Computed values

When CaAl2GeO6 (space group C2) is calculated with DFT-r2SCAN, the density is 3.98 g/cm³, the signed distance to the hull of all other phases (positive above) is 47 meV/atom and the cohesion energy is 5.93 eV/atom. When ThAs2 (space group P4/nmm) is calculated with DFT-PBE, the density is 8.72 g/cm³, the signed distance to the hull of all other phases (positive above) is 8 meV/atom, the cohesion energy is 5.12 eV/atom and the total DOS at the Fermi energy is 0.35 per eV per atom.